{"compound": "C17H14N4S", "space_group": "P21", "method": "r²SCAN+rVV10", "hole eff. mass (b direction) [m_e]": 1.1, "mh* along a [m_e]": 1.8}
{"compound": "Mg2CuZn", "space_group": "Cmcm", "method": "r2SCAN meta-GGA", "absorptive part of the interband relative permittivity at 3 eV": 7.0, "absorptive part of the interband relative permittivity at 5 eV": 2.3}
{"compound": "CrB-type ThCo", "method": "r2SCAN meta-GGA", "Re(ε) at 633 nm": -0.76, "imaginary relative permittivity (2nk) at 633 nm": 32}
{"compound": "Hf3CuZn12", "space_group": "P4/mmm", "method": "r2SCAN meta-GGA", "density of states at the Fermi energy [per eV per atom]": 0.33}
{"compound": "ScPd3Au2", "space_group": "Cmmm", "method": "r2SCAN meta-GGA", "C44 [GPa]": 66.6, "C55 [GPa]": 82.1, "C66 [GPa]": 69.3}
{"compound": "Ir3Te2Se4", "space_group": "C2/m", "method": "r2SCAN meta-GGA", "unscreened plasma frequency [eV]": 2.05, "√⟨v_F²⟩ [×10⁵ m/s]": 3.26, "ρ0 × λ [×10⁻¹⁶ Ω m²]": 43.2, "plasma frequency along the direction where it is lowest [eV]": 1.18, "maximum plasma frequency [eV]": 2.50, "resistivity–mean free path product along the best axis [×10⁻¹⁶ Ω m²]": 27.7}
{"compound": "K3(CO3)2", "space_group": "Pnnm", "method": "HSE06 hybrid DFT", "maximum absolute site-projected moment within O spheres [Bohr magnetons]": 0.11}
{"compound": "Y2Se2S", "space_group": "C2/m", "method": "r²SCAN + SOC", "valence-band spin-splitting energy [meV]": 0.00, "linear-in-k valence-band spin-splitting parameter [eV Å]": 0.00, "CB spin splitting [meV]": 0.00, "conduction band spin splitting parameter αc [eV Å]": 0.00}
{"compound": "Zr4BiSbAs2", "space_group": "P-6m2", "method": "r2SCAN meta-GGA", "absorptive part of the interband relative permittivity at 3 eV": 17, "absorptive part of the interband relative permittivity at 5 eV": 9.2}
{"compound": "MgNi6Si4", "space_group": "P-6m2", "method": "r2SCAN meta-GGA", "mean net atomic charge of Mg from Bader analysis [e]": 1.67, "mean net atomic charge of Ni from Bader analysis [e]": -0.43, "mean net atomic charge of Si from Bader analysis [e]": 0.23}
{"compound": "Sc6PdP2Se3", "space_group": "C2/m", "method": "r2SCAN meta-GGA", "absorptive part of the interband relative permittivity at 0.5 eV": 49, "absorptive part of the interband relative permittivity at 0.75 eV": 34, "absorptive part of the interband relative permittivity at 1 eV": 21, "absorptive part of the interband relative permittivity at 1.25 eV": 11, "absorptive part of the interband relative permittivity at 1.5 eV": 6.7, "absorptive part of the interband relative permittivity at 2 eV": 5.7}
{"compound": "KNaV4O9·2H2O", "space_group": "C2/c", "method": "r²SCAN+U", "E_hull [meV/atom]": 13, "mass density [g/cm^3]": 2.77}
{"compound": "YAg2Sn2", "space_group": "P4/nmm", "method": "r2SCAN meta-GGA", "cell volume per atom [Å3/atom]": 23.6}
{"compound": "SrPt8P2", "space_group": "C2/m", "method": "r2SCAN meta-GGA", "Re(ε) at 633 nm": -4.5, "imaginary relative permittivity (2nk) at 633 nm": 20}
{"compound": "pyrite-type NiSe2", "space_group": "Pa-3", "method": "r2SCAN meta-GGA", "⟨μ_spin(Ni)⟩ including induced moments [Bohr magnetons]": 1.58}
{"compound": "CoAgSn4", "space_group": "C2/c", "method": "r2SCAN meta-GGA", "mean net atomic charge of Co from Bader analysis [e]": -0.44, "mean net atomic charge of Ag from Bader analysis [e]": -0.25, "mean net atomic charge of Sn from Bader analysis [e]": 0.17}
{"compound": "La4RuGe", "space_group": "C2/c", "method": "r2SCAN meta-GGA", "remark": "metallic, and in good metals electrons carry most of the heat", "Pugh's ratio B/G": 1.85, "longitudinal elastic wave velocity (vl) [km s⁻¹]": 3.01, "S-wave velocity VS [km s⁻¹]": 1.68, "average sound velocity [km s⁻¹]": 1.87, "ΘD [K]": 180, "κph,min [W/m-K]": 0.37}
{"compound": "Cs2CeAcS4", "space_group": "P2/m", "method": "r²SCAN+rVV10", "per-atom electron population of the occupied Ac(5f) states": 0.4, "Ac 5f-band center vs. VBM (occupied states) [eV]": -2.64, "per-atom electron population of the occupied S(3p) states": 4.9, "S 3p-band center vs. VBM (occupied states) [eV]": -2.81}
{"compound": "CsHgBr2F", "space_group": "P21/m", "method": "r²SCAN+rVV10 shifted to the HSE06 gap", "static refractive index n(0)": 1.88, "electronic dielectric constant": 3.52, "RI at 589 nm": 1.94, "Δn (long-wavelength limit)": 0.127, "refractive-index anisotropy at 589 nm": 0.143, "Abbe value": 18}
{"compound": "KHg2AuCl8", "space_group": "P-1", "method": "r²SCAN+rVV10", "cell volume per atom [Å3/atom]": 27.9}
{"compound": "Y8SnBi5", "space_group": "I-4", "system": "recoil-free γ-ray resonance absorption by tin-119", "method": "r²SCAN+rVV10", "tin isomer shift referenced to SnO2 or CaSnO3 [mm/s]": 1.78, "Sn quadrupole splitting [mm/s]": -0.42, "tin electric field gradient (Vzz) [×10²¹ V/m²]": 5.01, "Sn quadrupolar asymmetry parameter ηQ": 0.00}
{"compound": "RaMnP2O7", "space_group": "P-1", "method": "r²SCAN+U shifted to the HSE06 gap", "static refractive index n(0)": 1.68, "electronic dielectric constant": 2.81, "RI at 589 nm": 1.69, "Δn (long-wavelength limit)": 0.019, "refractive-index anisotropy at 589 nm": 0.020, "Abbe value": 71}
{"compound": "Hf2Pd2InBi", "space_group": "I-42d", "method": "r2SCAN meta-GGA", "valence-band separation Ev1 − Ev2 [eV]": 0.00}
{"compound": "C11H8N2", "space_group": "Cc", "method": "r²SCAN+rVV10", "E_hull [meV/atom]": 171, "cohesion energy [eV per atom]": 5.38, "mass density [g/cm^3]": 1.43}